formula	case	theory	remark	result
free-standing HfO2 slab (parent phase: polar orthorhombic Pca21, orientation: (111), cation layers: 5)	polar axis along c, 5 H2O adsorbed on each surface per 45 Å² cell	r²SCAN+rVV10	this method missed its lab check; includes the effect of the field from its faces' net charge	energy change from the bare film (per H2O taken up, negative if favorable) -1.213 eV
free-standing Hf0.5Zr0.5O2 slab (parent phase: polar orthorhombic Pca21, orientation: (011), cation layers: 8)	polar direction c, Hf/Zr/Hf/Zr plane sequence, each surface loses 2 O per 37 Å² cell and gains 2 F per O lost	PBEsol on r²SCAN+rVV10 geometries	not checked against measurements; includes the effect of the field from its faces' net charge; rough, as the bare film leaves this phase	energy change from the bare film (per O replaced by 2 F, taking up HF and giving off H2O, negative if favorable) -1.768 eV
t-ZrO2 (100) slab in vacuum (P42/nmc, 8 cation layers)	indexing cell 3.6 Å × 3.6 Å × 5.2 Å, HCl uptake of 3 per 37 Å² per side	one-shot HSE06 on r²SCAN+rVV10 orbitals and geometries	not checked against measurements; rough, as the bare film leaves this phase	energy change from the bare film (per HCl taken up, negative if favorable) -1.110 eV